Calculated properties

Calculations on tetragonal MnScHf2N4 in No. 123 with DFT-r2SCAN yield a modulus of rigidity (G) of 169 GPa and a Young modulus of 409 GPa. Calculations on triclinic Al31VTe18S30 in No. 1 with DFT-r2SCAN yield a modulus of rigidity (G) of 21 GPa and a Young modulus of 52 GPa. With DFT-r2SCAN, we obtain for cubic RbNbO3 a modulus of rigidity (G) of 128 GPa and a Young modulus of 314 GPa. With DFT-r2SCAN, we obtain for trigonal CaIr2P2 in No. 154 a modulus of rigidity (G) of 55 GPa and a Young modulus of 146 GPa.